Computed values

When an In atom (bonded to 6 O at 2.14 to 2.26 Å) in amorphous InGaZnO_x (In/Ga/Zn molar ratio 2/1/3) (pristine structure from quench run 3) is calculated with HSE06 on r²SCAN geometries (remark: such values missed their lab check, which had only other elements; a learned potential made the glass), the QCC C_Q for In-115 is 161 MHz.

We ran r2SCAN on an In atom (bonded to 6 O; 3.93 Å from the defect) at an O vacancy holding one H (charge +1; as H on metal; the missing O was bonded to 2 In and 2 Zn; nearest metals Zn at 2.0 Å, In at 2.1 Å, Zn at 2.1 Å, In at 2.5 Å and Zn at 2.9 Å) in amorphous In-Zn oxide (In:Zn = 1:2) (remark: such values missed their lab check, which had only other elements; a learned potential made the glass) and found that its QCC C_Q for In-115 is 98 MHz and its ηQ is 0.85.

We ran HSE06 on r²SCAN geometries on an In atom (bonded to 6 O; 3.04 Å from the defect) at interstitial H (charge +1; as a hydroxyl; nearest metals Ga at 2.4 Å, In at 2.6 Å, In at 2.7 Å, Zn at 2.8 Å and In at 3.0 Å) in amorphous InGaZnO_x (In/Ga/Zn molar ratio 3/1/1) (remark: such values missed their lab check, which had only other elements; a learned potential made the glass) and found that its QCC C_Q for In-115 is 182 MHz.

We ran LAK on r²SCAN geometries on an In atom (bonded to 5 O; 3.51 Å from the defect) at an O vacancy (charge +2; the missing O was bonded to 1 In and 3 Ga; nearest metals Ga at 2.2 Å, Ga at 2.3 Å, Ga at 2.3 Å, In at 2.7 Å and Ga at 3.0 Å) in amorphous indium gallium oxide with an atomic In:Ga ratio of 1:1 (remark: such values missed their lab check, which had only other elements; a learned potential made the glass) and found that its QCC C_Q for In-115 is 259 MHz.

When an In atom (bonded to 5 O; to 6 O without the defect; 3.95 Å from the defect) at an O vacancy holding one H (charge +1; as H on metal; the missing O was bonded to 2 Ga and 1 Zn; nearest metals Ga at 1.7 Å, Zn at 2.1 Å, Ga at 2.8 Å, Zn at 2.9 Å and In at 3.4 Å) in amorphous InGaZnO_x (In/Ga/Zn molar ratio 2/1/2) is calculated with LAK on r²SCAN geometries (remark: such values missed their lab check, which had only other elements; a learned potential made the glass; includes a lasting rearrangement of the glass), the QCC C_Q for In-115 is 160 MHz.

We ran LAK on r²SCAN geometries on an In atom (neighbours O at 2.07, 2.11, 2.12 and 2.14 Å; H at 1.88 Å; nearest metal Ga at 3.04 Å; 1.88 Å from the defect) at an O vacancy holding one H (charge +1; as H on metal; the missing O was bonded to 4 In; nearest metals In at 2.0 Å, In at 2.2 Å, In at 2.4 Å, In at 2.6 Å and In at 3.3 Å) in amorphous indium gallium oxide with an atomic In:Ga ratio of 3:1 (remark: such values missed their lab check, which had only other elements; a learned potential made the glass; the sign means little, as η is near 1) and found that its QCC C_Q for In-115 is -236 MHz and its ηQ is 0.92.

We ran HSE06 on r²SCAN geometries on an In atom (bonded to 6 O; 3.38 Å from the defect) (the higher in coupling of 2 such) at an O vacancy (charge 0; the missing O was bonded to 2 In and 1 Ga; nearest metals In at 1.7 Å, Ga at 1.9 Å, In at 2.4 Å, In at 3.4 Å and In at 3.4 Å) in amorphous indium gallium oxide with an atomic In:Ga ratio of 2:1 (remark: such values missed their lab check, which had only other elements; a learned potential made the glass; it may ionize in a larger cell) and found that its QCC C_Q for In-115 is 148 MHz.

When an In atom (bonded to 5 O; 3.33 Å from the defect) at interstitial H (charge -1; as H on metal; nearest metals In at 2.0 Å, In at 2.1 Å, In at 2.4 Å, In at 2.8 Å and In at 3.3 Å) in amorphous In2O3 is calculated with LAK on r²SCAN geometries (remark: such values missed their lab check, which had only other elements; a learned potential made the glass; usually not the lowest form at this charge), the QCC C_Q for In-115 is 210 MHz.

When an In atom (bonded to 6 O at 2.18 to 2.29 Å) in amorphous In-Zn oxide (In:Zn = 5:1) (defect-free, quenched sample 4) is calculated with r2SCAN (remark: such values missed their lab check, which had only other elements; a learned potential made the glass), the QCC C_Q for In-115 is -104 MHz and the ηQ is 0.35.

When an In atom (bonded to 6 O; 3.86 Å from the defect) at interstitial H (charge -1; as a hydroxyl; nearest metals Zn at 2.5 Å, Zn at 2.6 Å, In at 2.7 Å, In at 2.8 Å and In at 2.9 Å) in amorphous indium zinc oxide with an atomic In:Zn ratio of 2:1 is calculated with r2SCAN (remark: such values missed their lab check, which had only other elements; a learned potential made the glass; metals trap two of the electrons, and in HSE06 such forms are almost never as stable as charge +1; includes a lasting rearrangement of the glass), the QCC C_Q for In-115 is -196 MHz and the ηQ is 0.80.

We ran HSE06 on r²SCAN geometries on an In atom (bonded to 5 O; 3.01 Å from the defect) at interstitial H (charge -1; as a hydroxyl; nearest metals Ga at 2.4 Å, In at 2.8 Å, In at 3.0 Å, In at 3.2 Å and Ga at 3.2 Å) in amorphous InGaZnO_x (In/Ga/Zn molar ratio 3/2/1) (remark: such values missed their lab check, which had only other elements; a learned potential made the glass; it may ionize in a larger cell; metals trap two of the electrons, and in HSE06 such forms are almost never as stable as charge +1; includes a lasting rearrangement of the glass) and found that its QCC C_Q for In-115 is 103 MHz.

We ran LAK on r²SCAN geometries on an In atom (with a share of the trapped electrons; neighbours O at 2.09, 2.18, 2.19 and 2.43 Å; nearest metal Zn at 2.64 Å; 1.78 Å from the defect) at an O vacancy with one H 3.6 Å away (charge -1; as H on metal; the missing O was bonded to 2 In, 1 Ga and 1 Zn; the metals nearest to the vacant site are Zn at 1.8 Å, In at 1.8 Å, Zn at 2.5 Å, In at 2.7 Å and In at 3.5 Å) in amorphous In-Ga-Zn oxide (In:Ga:Zn = 4:1:1) (remark: such values missed their lab check, which had only other elements; a learned potential made the glass; it may ionize in a larger cell; metals trap two of the electrons, and in HSE06 such forms are almost never as stable as charge +1) and found that its QCC C_Q for In-115 is -268 MHz and its ηQ is 0.69.

When an In atom (bonded to 5 O; 3.69 Å from the defect) at interstitial H (charge +1; as a hydroxyl; nearest metals Ga at 2.4 Å, Ga at 2.5 Å, In at 3.0 Å, Ga at 3.2 Å and Ga at 3.3 Å) in amorphous indium gallium oxide with an atomic In:Ga ratio of 1:2 is calculated with HSE06 on r²SCAN geometries (remark: such values missed their lab check, which had only other elements; a learned potential made the glass; includes a lasting rearrangement of the glass), the QCC C_Q for In-115 is -218 MHz.

We ran HSE06 on r²SCAN geometries on an In atom (bonded to 6 O at 2.07 to 2.38 Å) in amorphous InGaZnO_x (In/Ga/Zn molar ratio 1/2/1) (pristine structure from quench run 6) (remark: such values missed their lab check, which had only other elements; a learned potential made the glass) and found that its QCC C_Q for In-115 is -228 MHz.

We ran HSE06 on r²SCAN geometries on an In atom (bonded to 5 O at 2.05 to 2.32 Å) in amorphous indium zinc oxide with an atomic In:Zn ratio of 1:3 (pristine structure from quench run 7) (remark: such values missed their lab check, which had only other elements; a learned potential made the glass) and found that its QCC C_Q for In-115 is -210 MHz.

When an In atom (bonded to 6 O; 2.56 Å from the defect) at interstitial H (charge +1; as a hydroxyl; nearest metals In at 2.6 Å, In at 2.6 Å, In at 2.8 Å, Zn at 2.9 Å and Zn at 3.1 Å) in amorphous In-Zn oxide (In:Zn = 1:1) is calculated with HSE06 on r²SCAN geometries (remark: such values missed their lab check, which had only other elements; a learned potential made the glass), the QCC C_Q for In-115 is -251 MHz.

We ran HSE06 on r²SCAN geometries on an In atom (bonded to 6 O at 2.10 to 2.40 Å) in amorphous InGaZnO_x (In/Ga/Zn molar ratio 5/1/3) (pristine structure from quench run 5) (remark: such values missed their lab check, which had only other elements; a learned potential made the glass) and found that its QCC C_Q for In-115 is -90 MHz.

When an In atom (bonded to 6 O; to 5 O without the defect; 2.56 Å from the defect) at interstitial H (charge +1; as a hydroxyl; nearest metals In at 2.6 Å, In at 2.6 Å, Zn at 2.7 Å, Zn at 2.7 Å and In at 3.0 Å) in amorphous In-Ga-Zn oxide (In:Ga:Zn = 5:1:6) is calculated with r2SCAN (remark: such values missed their lab check, which had only other elements; a learned potential made the glass), the QCC C_Q for In-115 is 302 MHz and the ηQ is 0.81.

When an In atom (bonded to 5 O; 2.44 Å from the defect) at an O vacancy holding one H (charge +1; as H on metal; the missing O was bonded to 1 In and 2 Ga; nearest metals Ga at 1.8 Å, Ga at 1.9 Å, In at 2.4 Å, Ga at 3.2 Å and Ga at 3.5 Å) in amorphous InGaZnO_x (In/Ga/Zn molar ratio 1/4/1) is calculated with LAK on r²SCAN geometries (remark: such values missed their lab check, which had only other elements; a learned potential made the glass), the QCC C_Q for In-115 is 279 MHz.

We ran HSE06 on r²SCAN geometries on an In atom (bonded to 6 O; 3.65 Å from the defect) at an O vacancy (charge +2; the missing O was bonded to 2 In and 1 Ga; nearest metals In at 2.0 Å, In at 2.3 Å, Ga at 2.5 Å, In at 3.1 Å and In at 3.4 Å) in amorphous InGaZnO_x (In/Ga/Zn molar ratio 2/1/1) (remark: such values missed their lab check, which had only other elements; a learned potential made the glass; includes a lasting rearrangement of the glass) and found that its QCC C_Q for In-115 is 118 MHz.

When an In atom (bonded to 4 O; 3.29 Å from the defect) at interstitial H (charge -1; as H on metal; nearest metals Zn at 1.9 Å, In at 1.9 Å, Zn at 2.2 Å, Zn at 2.5 Å and Zn at 3.2 Å) in amorphous InGaZnO_x (In/Ga/Zn molar ratio 1/1/4) is calculated with LAK on r²SCAN geometries (remark: such values missed their lab check, which had only other elements; a learned potential made the glass; usually not the lowest form at this charge; includes a lasting rearrangement of the glass; the sign means little, as η is near 1), the QCC C_Q for In-115 is 78 MHz.

When an In atom (bonded to 5 O and 1 H; to 6 O without the defect; 2.08 Å from the defect) at an O vacancy with one H 3.4 Å away (charge -1; as H on metal; the missing O was bonded to 2 In, 1 Ga and 1 Zn; the metals nearest to the vacant site are In at 1.5 Å, In at 1.8 Å, In at 2.6 Å, In at 2.8 Å and Ga at 3.4 Å) in amorphous InGaZnO_x (In/Ga/Zn molar ratio 2/3/1) is calculated with r2SCAN (remark: such values missed their lab check, which had only other elements; a learned potential made the glass; metals trap two of the electrons, and in HSE06 such forms are almost never as stable as charge +1), the QCC C_Q for In-115 is 211 MHz and the ηQ is 0.89.

We ran HSE06 on r²SCAN geometries on an In atom (bonded to 5 O at 2.03 to 2.22 Å) in amorphous InGaZnO_x (In/Ga/Zn molar ratio 10/1/1) (pristine structure from quench run 5) (remark: such values missed their lab check, which had only other elements; a learned potential made the glass) and found that its QCC C_Q for In-115 is 211 MHz.